Calculated properties

Crystal & Space group & Case & Functional & Remark & Result \\
\hline
a-HfO2 slab with 6.7 surface OH per nm² & - & full inhibitor layer of 1,2-ethanedithiol (bound by ethanedithiol + OH* → C2H5S2* + H2O), inhibitor coverage 3.3 nm⁻² (molecules), 1.19 nm² cell & r2SCAN+rVV10 & one patch of a glass that a learned potential made; some protons have moved; the full layer is unfavourable at 200 °C and 100 Pa & mean length of the S-Hf bonds to the surface 2.66 Å; mean Bader charge of a molecule's largest adsorbed fragment -0.76 e; change in the cell's dipole moment from the uninhibited surface (positive if its positive end points outward) -0.14 e Å \\
gas-phase reaction Ti(MeCp)Et3 → Ti(MeCp)HEt2 + C2H4 & - & - & transition-state theory on ωB97M(2)//PBE0-D3(BJ) & not checked against measurements & log10 of the high-pressure rate constant in s⁻¹ (200 °C) -1.9; log10 of the high-pressure rate constant in s⁻¹ (300 °C) 0.7; log10 of the high-pressure rate constant in s⁻¹ (400 °C) 2.5 \\
alpha-quartz SiO2 & - & N-H pair (N_O–H_i), charge -1, spin 1/2, about C1 symmetry, nucleus: O with 2 Si at 1.60 to 1.68 Å, 2.73 Å from the atom with the most spin & HSE & this charge is never the stable one & net p spin on the atom (in its PAW sphere) 0.054 electrons \\
SrTiO3 & Pm-3m & cubic perovskite structure, in tension along [111], other stresses relaxed & GGA-PBEsol & in r2SCAN the structure is unstable, or nearly so, even before it's strained & true tensile stress (at 45% tensile strain) 57.9 GPa; true tensile stress (at 47.5% tensile strain) 57.8 GPa; true tensile stress (at 50% tensile strain) 57.2 GPa; true tensile stress (at 52.5% tensile strain) 56.5 GPa \\
Ga2O3(010) (β phase, bare surface) & - & ligand transfer O* + MoF6 → O-MoF5* + F*, which hands F to a top Ga atom (originally bonded to 3 O), cell area 1.37 nm² & transition-state theory on HSE06-D3(BJ)//r2SCAN+rVV10 & not checked against measurements; a surface atom is also pulled from its site; the surface is metastable, as it has a lower form & log10 of the rate constant of crossing the barrier in s⁻¹ (from the adsorbed state, 150 °C) 3.5; log10 of the rate constant of crossing the barrier in s⁻¹ (from the adsorbed state, 250 °C) 5.2; log10 of the rate constant of crossing the barrier in s⁻¹ (from the adsorbed state, 350 °C) 6.4 \\
amorphous InGaZnO4 of low density (5.53 g/cm³) & - & Ga atom (neighbours O at 1.82, 1.82 and 1.87 Å; nearest metal In at 2.97 Å; 1.96 Å from the defect) with the most spin in its sphere at an O vacancy (charge +1; the missing O was bonded to 2 In and 1 Ga; nearest metals In at 2.0 Å, Ga at 2.0 Å, In at 2.7 Å, Ga at 2.9 Å and Zn at 3.3 Å) & r²SCAN & a learned potential made the glass; this form is never the stable one in HSE06 & net s spin on the atom (in its PAW sphere) 0.047 electrons; net p spin on the atom (in its PAW sphere) 0.075 electrons; net d spin on the atom (in its PAW sphere) 0.013 electrons \\
ZrO2 in the monoclinic P21/c phase with cation-site fractions of 12.5% Y and 6.25% Si and a compensating O-site vacancy fraction of 3.12% & - & zero stress, one Zr26Y4Si2O62 special quasirandom structure (SQS) & r2SCAN+rVV10 & the monoclinic phase is strongly distorted & effective coordination number of O 3.0; mean bond length of O 2.075 Å \\
diffusion of manganese atoms along the Σ9 coincidence-site-lattice symmetric tilt boundary (221)[1-10] in fcc copper & - & - & r²SCAN & this method missed its lab check; may depend on the cell's width & activation energy in the easiest direction minus the bulk's -0.97 eV; activation energy in the easiest direction minus the bulk's, plus the segregation energy -1.07 eV \\
gaseous Hf(SiCl3)Cl3 & - & name: trichloro(trichlorosilyl)hafnium & PBE0-D3(BJ)//ωB97X-D3(BJ) & not checked against measurements & vertical ionization energy 9.71 eV; adiabatic ionization energy (the cation is rearranged) 8.56 eV; vertical electron affinity 1.59 eV; adiabatic electron affinity 1.97 eV; anion vertical detachment energy 2.60 eV \\
O vacancy in amorphous In–Ga–Zn–O with a cation ratio In:Ga:Zn of 3:1:1 & - & EF at the CBM, referenced to ½O2 & HSE & a learned potential made the glass; not checked against measurements & standard deviation over samples of the lowest formation energy plus long-range migration barrier (charge +2) 0.27 eV \\
H3PO4-induced splitting of Si(OSiH3)(OH)2-OSiH3 (SiO2 model cluster) at its Si–O bond with H3O⁺ as co-reactant under aqueous conditions & - & 3 additional explicit water molecules, 1 M preassociated etchant, associative pathway & LC-ωPBE-D3(BJ)/SMD//B3LYP-D4 & this method missed its lab check & Gibbs energy barrier at 25 °C (largest rise from the reactants or any minimum reached first) 63.6 kJ/mol; log10 of the Eyring rate per bond in s⁻¹ (25 °C, 1 mol/L of preassociated etchant) 1.6 \\
alpha-As2Te3 & C2/m & Ga on As's site, on the 4i site with 6 Te neighbours at a mean 2.88 Å, with the pure elements as reservoirs & HSE & not checked against measurements & formation energy with Fermi level in mid gap -0.60 eV; most stable charge with Fermi level in mid gap 0.00 e; formation energy with Fermi level at valence band top (charge 0) -0.60 eV \\
nitrogen incorporated in place of oxygen in an amorphous In-Zn-O network (In-to-Zn ratio of 1 to 5) & - & O site, d(O–Zn) = 1.93, 1.99, 2.04, 2.07 Å in the pristine structure & r²SCAN & a learned potential made the glass; not checked against measurements, and a related check on crystals missed; the RPA puts such levels lower in energy; one site in one model; in a larger cell the conduction band may take its electrons & transition level below conduction band (+1/-1) 0.14 eV \\
a-InGaO (In:Ga = 3:1) & - & O atom (bonded to 3 In; 3.63 Å from the defect) at an O vacancy holding one H (charge -1; as H on metal; the missing O was bonded to 3 In and 1 Ga; nearest metals In at 2.0 Å, Ga at 2.1 Å, In at 2.5 Å, In at 3.3 Å and In at 3.6 Å) & LAK on r2SCAN geometries & such values missed their lab check; a learned potential made the glass; it may ionize in a larger cell; metals trap two of the electrons, and in HSE06 such forms are almost never as stable as charge +1; includes a lasting rearrangement of the glass & quadrupole coupling C_Q of ¹⁷O 4.61 MHz \\
an adlayer of atomic Br on Mo(321) & - & 1.11 nm² cell & optB88-vdW//rev-vdW-DF2 & - & mean formation energy per adsorbate (0.9 per nm², against Br2(g)) -3.02 eV; mean formation energy per adsorbate (2.7 per nm², against Br2(g)) -3.08 eV; mean formation energy per adsorbate (4.5 per nm², against Br2(g)) -2.91 eV; mean formation energy per adsorbate (5.4 per nm², against Br2(g)) -2.87 eV; mean formation energy per adsorbate (6.3 per nm², against Br2(g)) -2.77 eV; mean formation energy per adsorbate (7.2 per nm², against Br2(g)) -2.67 eV \\
gas-phase reaction GeH4 + NH3 → GeH3(NH2) + H2 & - & - & CCSD(T)//PBE0-D3(BJ) & not checked against measurements & reaction enthalpy at 298 K 17.4 kJ/mol \\